Computed values

[DFT-PBEsol] tetragonal AlAuTe2 (No. 122) (remark: doubtful: the gap is so narrow that the bands may be inverted): harmonic average of the effective mass of holes over crystal directions = 0.073 m0
[DFT-PBEsol] cubic SnHf3 (No. 223): E_form = -0.27 eV per atom
[DFT (r2SCAN)] cubic TaYNiSrO6 (No. 216): average volume per atom = 12.2 Å^3/atom
[HSEsol+SOC] cubic PbSiCl6 (No. 225): calculated minimum direct band gap = 2.846 eV
[DFT-PBEsol] orthorhombic InCo6Fe5 (No. 71), +1.6% biaxial strain in the (001) plane: calculated VBM–CBM gap = 0.00 eV
[LDA+U+SOC] trigonal CrAg2O2 (No. 164), spins up-up-down: magnetization M = 0.17 Bohr magnetons per atom
[HISS+SOC] orthorhombic InGe2Te3 (No. 71): density of states N(E) averaged over approximately EF ± 0.2 eV = 0.289 states/eV per atom
[MN15] Ti2SnPtS8 (P3m1), -2.4% biaxial strain in the (0001) plane, other dimensions held: calculated minimum direct band gap = 2.775 eV
[DFT (LDA)] Ta4N5 (I4/m): density of states N(E) averaged over approximately EF ± 0.2 eV = 0.178 states/eV per atom
[PET-OMat-S (machine-learned potential)] cubic Pt2Nb (No. 227): minimum optical phonon frequency ω_min at the Γ point (imaginary modes negative) = -77.60 cm-1
[DD-PBE0] C22H18O2 (P-1), at 3 GPa: calculated minimum direct band gap = 4.040 eV
[DFT (r2SCAN)] NaCl-type gallium telluride, +0.75% uniaxial strain along [001]: density ρ = 6.495 g/cc, mean nearest-neighbor separation = 2.923 Å, smallest first-neighbour distance of tellurium = 2.923 Å, maximum distance from Te to its first-shell neighbors = 2.952 Å, mean transverse strain ε_trans = -0.238 % [measured: unstrained GaTe (monoclinic, C2/m): density 5.44 g/cm³]
[PBEsol+DMFT] rhombohedral NiBaBr6 (No. 166): largest paramagnetic-state d-shell local moment at long times = 0.071 μ_B, largest instantaneous d-shell magnetic moment = 1.064 μ_B
[DFT (r2SCAN)] monoclinic WTa7 (No. 12), +2.25% shear strain between [010] and [001]: mean nearest-neighbor separation = 2.793 Å, smallest first-neighbour distance of tungsten = 2.785 Å, maximum distance from W to its first-shell neighbors = 2.860 Å
[hybrid DFT (HSE06)] rhombohedral ordered Hg0.4Zn0.6S (No. 160), -1% uniaxial strain along [1-100]: calculated minimum direct band gap = 1.586 eV, E_strained − E_unstrained = 0.462 meV/atom, uniaxial stress σ (positive in tension) = -0.663 GPa
[GW (G0W0 from HSE06)] tetragonal strontium tungstate, +3% shear strain between [001] and [100]: calculated VBM–CBM gap = 7.12 eV